First-principles data

1. Sr(111) in contact with SrHfO3(001): r2SCAN+rVV10 with HSE06 band edges Schottky barrier height for electrons 0.851 eV
2. a-Ta0.8Zr0.2O2.4/4H-SiC: r2SCAN with hybrid band edges (remark: a learned potential made the glass; this method failed a lab check: barrier for electrons) conduction band offset of the insulator with respect to the semiconductor 0.389 eV
3. ML PdSe2/Au(111) interface: r2SCAN+rVV10 with HSE06 band edges (remark: this method failed a lab check: a barrier's change between two contacts, against spectra) Schottky barrier height for electrons 0.869 eV, Schottky barrier height for holes 1.38 eV
4. La on CdS(0001): r2SCAN with HSE06 band edges (remark: this method failed a lab check: a barrier's change between two contacts on one III–V crystal; this method failed a lab check: a barrier's change between two nitrides or other such compounds on Si or Ge) Schottky barrier height for electrons -0.332 eV, Schottky barrier height for holes 2.50 eV
5. cubic LaAlO3(110) contacted by Cu(111), lattice match 2: r2SCAN+rVV10 with HSE06 band edges (remark: this method failed a lab check: a barrier's change between two metals on one substrate) Schottky barrier height for electrons 1.17 eV, Schottky barrier height for holes 3.70 eV
6. Tl on AlGaSb2(001): r2SCAN with HSE06 band edges (remark: this method failed a lab check: a barrier's change between two contacts on one III–V crystal; this method failed a lab check: a barrier's change between two nitrides or other such compounds on Si or Ge) Schottky barrier height for electrons 0.653 eV, Schottky barrier height for holes 0.195 eV
7. PdGe on top of InAlP2(110): r2SCAN with HSE06 band edges (remark: this method failed a lab check: a barrier's change between two contacts on one III–V crystal; this method failed a lab check: a barrier's change between two nitrides or other such compounds on Si or Ge) Schottky barrier height for electrons 1.23 eV, Schottky barrier height for holes 1.00 eV
8. SrGeTeO6(0001) contacted by Ti(0001): r2SCAN+rVV10 with HSE06 band edges (remark: this method failed a lab check: a barrier's change between two metals on one substrate) Schottky barrier height for electrons 0.628 eV, Schottky barrier height for holes 4.62 eV
9. CoF2(110) contacted by Au(100): r2SCAN+rVV10 with HSE06 band edges (remark: this method failed a lab check: a barrier's change between two metals on one substrate) Schottky barrier height for electrons 2.70 eV, Schottky barrier height for holes 2.26 eV
10. Co(0001) in contact with Y2O3(110): r2SCAN+rVV10 with HSE06 band edges Schottky barrier height for electrons 2.33 eV
11. monoclinic ZrO2(110) contacted by RuB2(001): r2SCAN+rVV10 with HSE06 band edges (remark: this method failed a lab check: a barrier's change between two metals on one substrate) Schottky barrier height for electrons 1.89 eV, Schottky barrier height for holes 3.32 eV
12. TiNiSn(110) contacted by Pt(111), lattice match 2: r2SCAN+rVV10 with HSE06 band edges (remark: this method failed a lab check: a barrier's change between two metals on one substrate) Schottky barrier height for electrons 0.0139 eV, Schottky barrier height for holes 0.581 eV
13. Im-3m Ta(100) on P213 RuSi(100), fit 2: r2SCAN+rVV10 with HSE06 band edges (remark: this method failed a lab check: a barrier's change between two metals on one substrate) Schottky barrier height for electrons 0.401 eV, Schottky barrier height for holes 0.295 eV
14. monolayer MoSSe (Se side down) on Rh(111): r2SCAN+rVV10 with HSE06 band edges (remark: this method failed a lab check: a barrier's change between two contacts, against spectra) Schottky barrier height for electrons 1.04 eV, Schottky barrier height for holes 0.909 eV
15. P63/mmc C(0001) on Fm-3m MgO(100): r2SCAN+rVV10 with HSE06 band edges (remark: this method failed a lab check: a barrier's change between two metals on one substrate) Schottky barrier height for electrons 5.02 eV, Schottky barrier height for holes 1.68 eV
16. B(01-12) contacted by Mg(10-10): r2SCAN+rVV10 with HSE06 band edges (remark: this method failed a lab check: a barrier's change between two metals on one substrate) Schottky barrier height for electrons 1.35 eV, Schottky barrier height for holes 0.701 eV
17. monolayer InSe on Ag(111): r2SCAN+rVV10 with HSE06 band edges (remark: this method failed a lab check: a barrier's change between two contacts, against spectra) Schottky barrier height for electrons 0.152 eV, Schottky barrier height for holes 2.26 eV
18. Ni on top of BeTe(001): r2SCAN with HSE06 band edges (remark: this method failed a lab check: a barrier's change between two contacts on one III–V crystal; this method failed a lab check: a barrier's change between two nitrides or other such compounds on Si or Ge) Schottky barrier height for electrons 2.15 eV, Schottky barrier height for holes 0.259 eV
19. monolayer MoSSe (Se side down) on Nb(110): r2SCAN+rVV10 with HSE06 band edges (remark: this method failed a lab check: a barrier's change between two contacts, against spectra) Schottky barrier height for electrons 0.877 eV, Schottky barrier height for holes 1.07 eV
20. SrS(100) contacted by Sb(01-15): r2SCAN+rVV10 with HSE06 band edges (remark: this method failed a lab check: a barrier's change between two metals on one substrate) Schottky barrier height for electrons 2.08 eV, Schottky barrier height for holes 1.34 eV
21. P63/mmc Ti2AlC(0001) on Pnma SnS(100): r2SCAN+rVV10 with HSE06 band edges (remark: this method failed a lab check: a barrier's change between two metals on one substrate) Schottky barrier height for electrons 0.550 eV, Schottky barrier height for holes 0.679 eV
22. ML MoSi2N4/Pb(100) interface: r2SCAN+rVV10 with HSE06 band edges (remark: this method failed a lab check: a barrier's change between two contacts, against spectra) Schottky barrier height for electrons 0.177 eV, Schottky barrier height for holes 2.20 eV
23. Pm-3m LaMg(100) on P-3m1 AgScSe2(10-10): r2SCAN+rVV10 with HSE06 band edges (remark: this method failed a lab check: a barrier's change between two metals on one substrate) Schottky barrier height for electrons 0.352 eV, Schottky barrier height for holes 0.998 eV
24. InGaZnO4(11-20) contacted by ThN(111): r2SCAN+rVV10 with HSE06 band edges (remark: this method failed a lab check: a barrier's change between two metals on one substrate) Schottky barrier height for electrons -0.162 eV, Schottky barrier height for holes 3.15 eV
25. Ag on InGaAs2(110): r2SCAN with HSE06 band edges (remark: this method failed a lab check: a barrier's change between two contacts on one III–V crystal; this method failed a lab check: a barrier's change between two nitrides or other such compounds on Si or Ge) Schottky barrier height for electrons 0.173 eV, Schottky barrier height for holes 0.346 eV
26. Cmcm CaTi2O4(001) on P42/mnm SnO2(100): r2SCAN+rVV10 with HSE06 band edges (remark: this method failed a lab check: a barrier's change between two metals on one substrate) Schottky barrier height for electrons -0.637 eV, Schottky barrier height for holes 3.49 eV
27. CdO(100) contacted by VN(100): r2SCAN+rVV10 with HSE06 band edges (remark: this method failed a lab check: a barrier's change between two metals on one substrate) Schottky barrier height for electrons -1.17 eV, Schottky barrier height for holes 2.04 eV
28. P4/mmm TiAl(110) on I4/m CsAgO(110): r2SCAN+rVV10 with HSE06 band edges (remark: this method failed a lab check: a barrier's change between two metals on one substrate) Schottky barrier height for electrons 0.547 eV, Schottky barrier height for holes 2.19 eV
29. ML GeS/VN(100) interface: r2SCAN+rVV10 with HSE06 band edges (remark: this method failed a lab check: a barrier's change between two contacts, against spectra) Schottky barrier height for electrons 0.412 eV, Schottky barrier height for holes 1.99 eV
30. AgGaTe2(101) contacted by body-centered cubic W(110), lattice match 2: r2SCAN+rVV10 with HSE06 band edges (remark: this method failed a lab check: a barrier's change between two metals on one substrate) Schottky barrier height for electrons 0.720 eV, Schottky barrier height for holes 0.339 eV
31. LuNiSb(110) contacted by ScB12(110): r2SCAN+rVV10 with HSE06 band edges (remark: this method failed a lab check: a barrier's change between two metals on one substrate) Schottky barrier height for electrons 0.395 eV, Schottky barrier height for holes -0.0511 eV
32. ScSi on top of InP(001): r2SCAN with HSE06 band edges (remark: this method failed a lab check: a barrier's change between two contacts on one III–V crystal; this method failed a lab check: a barrier's change between two nitrides or other such compounds on Si or Ge) Schottky barrier height for electrons 0.202 eV, Schottky barrier height for holes 1.13 eV